Computed values

1. a-SiO₂ (4.1 OH/nm²), reaction O-H* + WF6 → O-WF5* + HF at a full inhibitor layer of bis(dimethylamino)dimethylsilane (bound by SiMe2(NMe2)2 + H* → SiC4H12N* + C2H7N; 2.1 per nm²), less one molecule per cell,, 1.45 nm² surface unit cell, gas-phase pressure of 10 Pa: transition-state theory on HSE06-D3(BJ)//r2SCAN+rVV10 (remark: not checked against measurements; one patch of a glass that a learned potential made; the reference layer relaxed to a lower form; the slab has a lower form; with estimated vibrations) activation energy for reaction out of the adsorbed state from the Arrhenius equation at 400 °C 1.05 eV, log10 of the first-order rate constant for reaction of the adsorbed species, in s⁻¹, at 400 °C 3.3, log10 kr (reverse reaction, kr in s⁻¹) at 400 °C 11.0, log10 γ (γ = reaction probability per collision) at 400 °C -9.3